With PBEsol, we obtain for grain-boundary diffusion of Ta along the (11-23)[1-100] symmetric tilt boundary of hcp Ru (remark: the same calculation in r2SCAN missed its lab check; may depend on the cell's width) an activation energy for migration of the Ta interstitial or interstitialcy along [1-100] of 1.62 eV and an activation energy for migration of the Ta interstitial or interstitialcy along [11-2-2] of 1.62 eV. With r2SCAN, we obtain for Ta diffusion along the Σ5 (310)[001] symmetric tilt grain boundary in bcc Mo (remark: this method missed its lab check; may depend on the cell's width) an activation energy for migration of the Ta interstitial or interstitialcy along [001] of 1.17 eV and an activation energy for migration of the Ta interstitial or interstitialcy along [1-30] of 2.07 eV.